Simulation summary

Crystal  Case  Functional  Shortest bond of Mg (at its best place at the wall) [Å]  Bader charge of Mg (at its best place at the wall) [e]  Shortest bond of Hf (at its best place at the wall) [Å]  Bader charge of Hf (at its best place at the wall) [e]  Shortest bond of Mg (in its preferred domain) [Å]  Bader charge of Mg (in its preferred domain) [e]
Mg in place of Al paired with Hf in place of Al at the 180° domain wall on (21-30) in wurtzite AlN  an IDB* with a kink every 2½ cells, whose step moves those kinks, charge 0, defect at (0.333, 0.667, 0) and (-0.667, -0.333, 0) of the non-polar parent's cell, one defect per 82 Å² of wall  r2SCAN+rVV10  1.97  1.69  1.96  2.32  1.99  1.69